tetragonal BaAu2AlSn (P4/nmm, tetragonal) by PBEsol (remark: doubtful: it relaxed to a cell whose proportions differ from the given one's by over 8%) → density of electronic states g(E) within roughly 0.4 eV on either side of the Fermi level 0.487 states/eV per atom
Ag5Cu6Al (Cm) by HISS (remark: doubtful) → density of electronic states g(E) within roughly 0.4 eV on either side of the Fermi level 0.199 states/eV per atom
tetragonal Ta2NbMo5 (I4/mmm, tetragonal), Ti on the Nb site, 1-in-4 replacement by PBEsol → density of electronic states g(E) within roughly 0.4 eV on either side of the Fermi level 0.607 states/eV per atom
rhombohedral Ca2Ir3Si (R-3m, rhombohedral) by BLYP → density of electronic states g(E) within roughly 0.4 eV on either side of the Fermi level 0.620 states/eV per atom